DFT results

r2SCAN gives hexagonal SnZnTi₆ in P6̄m2, hexagonal a crystal density of 5.70 g/cm^3, an energy above the lowest-energy combination of other phases of 30 meV/atom, an E_coh of 4.31 eV per atom and an electronic DOS g(EF) of 0.44 per eV per atom.

r2SCAN gives CuAuAl2O4 in P-6m2 a formation energy from the elements of -2.2 eV per atom.

HSE06 predicts that cubic TiBa₄P₄ in P4̄3n, cubic has a computed smallest valence-to-conduction band separation at the same k-point of 1.68 eV and a computed band gap in the presence of spin-orbit coupling of 1.66 eV.

r2SCAN predicts that a nitrogen self-interstitial in cubic Hf₆ScN₈ in Fm3̄m, cubic has a binding energy (BE) of one additional N atom of -2.98 eV, a V(host + one N atom) − V(host) of 10.8 Å³ and a N-induced change in net cell magnetic moment (one atom added) of 0.00 μB.

HSE06 gives triclinic As₂Se₅ in P1̄, triclinic a computed smallest valence-to-conduction band separation at the same k-point of 2.32 eV and a computed band gap in the presence of spin-orbit coupling of 2.17 eV.

r2SCAN gives α-Zr₂O₉P₂ a crystal density of 3.73 g/cm^3, an energy above the lowest-energy combination of other phases of -25 meV/atom and an E_coh of 6.43 eV per atom.

r2SCAN predicts that orthorhombic Co₇Ti₂ (110) in Fmmm, orthorhombic has a workfunction of 4.4 eV.

r2SCAN+rVV10 gives LaGeSb in Cmcm a crystal density of 6.83 g/cm^3, an energy above the lowest-energy combination of other phases of 66 meV/atom, an E_coh of 4.64 eV per atom and an electronic DOS g(EF) of 0.29 per eV per atom.

r2SCAN gives orthorhombic Al₃Co₂Lu₃ in Cmcm, orthorhombic a bulk elastic modulus of 82 GPa.

r2SCAN+rVV10 predicts that monoclinic Ga₅As₃Te₃ in Cm, monoclinic has a crystal density of 5.55 g/cm^3, an energy above the lowest-energy combination of other phases of 26 meV/atom and an E_coh of 3.28 eV per atom.

HSE06 gives orthorhombic VRb₂O₃ in Cmcm, orthorhombic a computed E_gap of 3.5 eV.

r2SCAN predicts that monoclinic Ni₇Hf₂ (261̄) in C2/m, monoclinic (no spin) has a surface energy γ of 2.5 J m-2.

r2SCAN, against HSE06's band edges predicts that W on Ti's site in Ti9SnO20 in C2/m has a donor level below the CBM of 0.60 eV and an ionisation energy of the defect's deepest level with respect to the closer band edge of 0.62 eV.

r2SCAN+rVV10 predicts that tetragonal CuAg₂SbSe₄ (211) in I4̄2m, tetragonal has a surface energy γ of 0.4 J m-2.

band alignment in G0W0 (on r2SCAN's bands) predicts that monoclinic Cd₂HgTe₃ (010) in Cc, monoclinic (against: CdTe) has a quasiparticle ionisation energy (IE) from G_0W_0 of 6.06 eV, a G0W0 electron affinity of 5.02 eV, a ΔEc relative to CdTe (G0W0) of -0.53 eV, a G0W0 valence band offset (hole barrier) from CdTe of -0.23 eV and a lower of the electron and hole barriers from CdTe (G0W0) of -0.53 eV.

r2SCAN+rVV10 gives GaGe2Bi in I-42d a formation energy from the elements of 0.1 eV per atom.